Simulation summary

Within PBEsol+DMFT, LiRuPb2O6 [P2_1/c] is found to have a largest long-lived d-shell local moment in the paramagnetic state of 0.921 μB and a highest instantaneous on-site magnetic moment of the d electrons of 1.793 μB.
Within PBEsol+DMFT, a Sn-on-As substitution (site 3 of 3) in Y2CoNi3As4 [C222] (1-in-12 replacement) is found to have a largest long-lived d-shell local moment in the paramagnetic state of 0.625 μB and a highest instantaneous on-site magnetic moment of the d electrons of 1.500 μB.
Within PBEsol+DMFT, MoIr3O8 [R-3] is found to have a largest long-lived d-shell local moment in the paramagnetic state of 0.502 μB and a highest instantaneous on-site magnetic moment of the d electrons of 1.731 μB.
Within PBEsol+DMFT, V4CrTe4 [I4/m] is found to have a largest long-lived d-shell local moment in the paramagnetic state of 0.233 μB and a highest instantaneous on-site magnetic moment of the d electrons of 1.851 μB.
The (001) facet of Ti4VN4 [I4/m] (t_film = 6.3 Å) was studied in PBEsol+DMFT, where its largest long-lived d-shell local moment in the paramagnetic state equals 1.663 μB and its highest instantaneous on-site magnetic moment of the d electrons equals 2.381 μB.
Within PBEsol+DMFT, the (110) facet of Fe4Al3Si [P4/mmm] (t_film = 7.9 Å) is found to have a largest long-lived d-shell local moment in the paramagnetic state of 1.513 μB, a highest instantaneous on-site magnetic moment of the d electrons of 2.093 μB and an effective mass enhancement of 2.515.
Within PBEsol+DMFT, a Ti-on-Cu substitution in chalcopyrite CuInTe2 (1-in-8 replacement) is found to have a largest long-lived d-shell local moment in the paramagnetic state of 2.231 μB and a highest instantaneous on-site magnetic moment of the d electrons of 2.486 μB.
Within PBEsol+DMFT, Ni7Al [I4/mmm] is found to have a largest long-lived d-shell local moment in the paramagnetic state of 0.281 μB, a highest instantaneous on-site magnetic moment of the d electrons of 1.041 μB and an effective mass enhancement of 1.956.
Within PBEsol+DMFT, a neutral missing P atom (9-fold site) in MgMn6P4 [P-6m2] (33-atom simulation cell) is found to have a largest long-lived d-shell local moment in the paramagnetic state of 2.369 μB and a highest instantaneous on-site magnetic moment of the d electrons of 2.870 μB.
HfTaMnAu9 [I4/mmm] was studied in PBEsol+DMFT, where its largest long-lived d-shell local moment in the paramagnetic state equals 3.862 μB and its highest instantaneous on-site magnetic moment of the d electrons equals 3.917 μB.
L12 Ni3Fe [Pm-3m] was studied in PBEsol+DMFT, where its largest long-lived d-shell local moment in the paramagnetic state equals 2.526 μB and its highest instantaneous on-site magnetic moment of the d electrons equals 2.749 μB.
A Pb-on-Fe substitution (next to 4 Fe and 4 Si) in D03 Fe3Si (1-in-24 replacement) was studied in PBEsol+DMFT, where its largest long-lived d-shell local moment in the paramagnetic state equals 2.376 μB and its highest instantaneous on-site magnetic moment of the d electrons equals 2.629 μB.
Within PBEsol+DMFT, Ni2Pd4AgBi [P4/mmm] is found to have a largest long-lived d-shell local moment in the paramagnetic state of 0.750 μB, a highest instantaneous on-site magnetic moment of the d electrons of 1.039 μB and an effective mass enhancement of 5.472.
A neutral missing Fe atom in Mg2Fe3P [R-3m] (24-atom simulation cell) was studied in PBEsol+DMFT (remark: not the ground state), where its largest long-lived d-shell local moment in the paramagnetic state equals 1.431 μB and its highest instantaneous on-site magnetic moment of the d electrons equals 2.115 μB.
YNi2GeP [I4mm] was studied in PBEsol+DMFT, where its largest long-lived d-shell local moment in the paramagnetic state equals 0.051 μB and its highest instantaneous on-site magnetic moment of the d electrons equals 0.972 μB.
A neutral missing vanadium atom (site 2 of 2) in RbVSe2 [Fddd] (32-atom simulation cell) was studied in PBEsol+DMFT, where its largest long-lived d-shell local moment in the paramagnetic state equals 1.049 μB and its highest instantaneous on-site magnetic moment of the d electrons equals 1.979 μB.
Mn2IrCo2AuAl2 [P-4m2] was studied in PBEsol+DMFT, where its largest long-lived d-shell local moment in the paramagnetic state equals 3.640 μB and its highest instantaneous on-site magnetic moment of the d electrons equals 3.781 μB.
Within PBEsol+DMFT, a Ca-on-Ba substitution in Ba3Nb4O12 [Im-3m] (1-in-6 replacement) is found to have a largest long-lived d-shell local moment in the paramagnetic state of 0.129 μB and a highest instantaneous on-site magnetic moment of the d electrons of 1.419 μB.
Within PBEsol+DMFT, a neutral missing Pt atom in Fe2PtPdNi4 [P4/mmm] (32-atom simulation cell) is found to have a largest long-lived d-shell local moment in the paramagnetic state of 2.756 μB and a highest instantaneous on-site magnetic moment of the d electrons of 2.916 μB.
Within PBEsol+DMFT, Co4Pt3 [I4/mmm] is found to have a largest long-lived d-shell local moment in the paramagnetic state of 1.247 μB, a highest instantaneous on-site magnetic moment of the d electrons of 1.786 μB and an effective mass enhancement of 3.044.
Within PBEsol+DMFT, In substituting for Sn in hexagonal Mn3Sn [P63/mmc] (1 in 6) (remark: doubtful: the result may owe much to the strain of another method's geometry) is found to have a largest long-lived d-shell local moment in the paramagnetic state of 3.338 μB and a highest instantaneous on-site magnetic moment of the d electrons of 3.535 μB.
Hf substituting for Al in B2 NiAl [Pm-3m] (12.5% Hf) was studied in PBEsol+DMFT, where its largest long-lived d-shell local moment in the paramagnetic state equals 0.041 μB and its highest instantaneous on-site magnetic moment of the d electrons equals 0.961 μB.
Within PBEsol+DMFT, Mg7PdC4 [Fd-3m] (far pair) is found to have a largest long-lived d-shell local moment in the paramagnetic state of 0.013 μB and a highest instantaneous on-site magnetic moment of the d electrons of 0.665 μB.
Within PBEsol+DMFT, Ta6CoC3S6 [C2/m] is found to have a largest long-lived d-shell local moment in the paramagnetic state of 1.616 μB and a highest instantaneous on-site magnetic moment of the d electrons of 1.835 μB.